With PBE, we obtain for MoNb₂ZrN₄ [Cm] ((100) biaxial strain, ε = +1%) a volume of 11 Å³/atom.